Simulation summary

1. a-SiO2 (4.1 F/nm²), etch step (*O)3SiF + CF4(g) → (*O)2SiF2 + *OCF3 (CF4 breaking the Si-O back bond), central Si with r(Si–F) = 1.56 Å and r(Si–O) = 1.61, 1.62, 1.64 Å before reaction, scissile bond 1.64 Å, A_cell = 1.45 nm²: transition-state theory on HSE06-D3(BJ)//r²SCAN+rVV10 with a CCSD(T) cluster correction (remark: r2SCAN+rVV10 missed its lab check on barriers; one patch of a glass that a learned potential made; one site of one small amorphous model; the surface is metastable, as it has a lower form) decadic logarithm of the barrier-crossing frequency per vacant site in s⁻¹ from the gas at 1 Torr and 25 °C -58.0, decadic logarithm of the barrier-crossing frequency per vacant site in s⁻¹ from the gas at 1 Torr and 250 °C -32.2, decadic logarithm of the barrier-crossing frequency per vacant site in s⁻¹ from the gas at 1 Torr and 600 °C -18.3, decadic logarithm of the barrier-crossing rate constant in s⁻¹ from the adsorbed state at 25 °C -51.2, decadic logarithm of the barrier-crossing rate constant in s⁻¹ from the adsorbed state at 250 °C -24.1